DFT results

compound & space group & system & theory & remark & energy of substitution [eV] \\
\hline
LaAs5 & No. 11 & P-on-As substitution (5-fold site), 1-in-30 replacement & HSE06 & doubtful: it includes the strain energy of another functional's geometry & 0.12 \\
HfPd5Al & No. 123 & Pt-on-Pd substitution (12-fold site), 1-in-20 replacement & PBEsol & - & -0.25 \\
Ti3Ru & P4/mmm & Hf substituting for Ti (14-fold site), 1 in 24 & PET-MAD-S 1.6 (machine-learned potential) & - & 0.18 \\
Sr2Au4AlSn3 & No. 115 & Ba-on-Sr substitution, 1-in-6 replacement & optB88-vdW & - & -0.23 \\
IrIn3 & Cmcm & Hg substituting for In (3-fold site), 1 in 18 & r2SCAN & - & 0.56 \\
Mg2Si & Pnma & Sn substituting for Mg (12-fold site), 1 in 16 & HSE06 & doubtful: it includes the strain energy of another functional's geometry & 0.94 \\
Sr4PSe2 & P21/m & Sb substituting for P, 1 in 4 & BLYP & doubtful: it includes the strain energy of another functional's geometry & -0.16 \\
Y4InSnC2 & No. 187 & Si-on-In substitution, 1-in-4 replacement & LDA & doubtful: it includes the strain energy of another functional's geometry & 0.32 \\